DFT results

Task: estimate the LAK with a full core hole on r2SCAN geometries result for an O atom (neighbours Ga at 1.86 Å (which has 4 O), Ga at 1.90 Å (4 O), Ga at 2.00 Å (5 O)) in amorphous InGaZnO₄ (a-InGaZnO₄) (defect-free, quenched sample 4, 1 eV broadening, energy scale calibrated to ZnO's measured peak) (remark: not checked against measurements; a learned potential made the glass).
Answer: O K-edge XANES peak height (absolute cross section, peak 1 of 2) 1.17 Mb and σ_peak (O K-edge, 2nd of 2 peaks) 0.83 Mb